Calculated properties

| compound | theory | result |
|---|---|---|
| ZrN on 2.3 nm HfO2 and 0.7 nm SiO2, cap plane with 2 Al, oxygen plane with 3 vacant, contact plane with 4 vacant, second plane with 2 O | PBEsol | work of separation 6.72 J/m² |
| WC/HfO<sub>2</sub> (2 nm)/SiO<sub>2</sub> (0.4 nm) with 1 Sc in the cap plane and 3 N in the oxygen plane | PBE | work of separation 6.96 J/m² |
| NbC gate on 2.8 nm of HfO<sub>2</sub> over 0.6 nm of interfacial SiO<sub>2</sub> | PBEsol | work of separation 2.68 J/m² |
| TaC on 2.5 nm HfO2 and 0.5 nm SiO2, oxygen plane with 3 N, contact plane with 2 Hf | PBEsol rigid separation | work of separation 7.32 J/m² |
| B-type CoSi<sub>2</sub> contact to 3 × 10²⁰ cm⁻³ doped Si with 1/3 monolayer of P in atomic plane 2 | PBEsol | work of separation 3.01 J/m² |
| TiN on 1.8 nm HfO2 and 0.75 nm SiO2, cap plane with 1 Al and 1 Y | PBEsol | work of separation 5.44 J/m² |
| TiC electrode on a dielectric bilayer of 1.8 nm HfO<sub>2</sub> and 0.7 nm SiO<sub>2</sub> with 1 silicon, 2 nitrogen and 4 hafnium atoms in the capping, oxygen and contact planes respectively | PBEsol | work of separation 7.10 J/m² |
| Au/GaP(110) | PBEsol | work of separation 1.89 J/m²; pinning slope S 0.083 |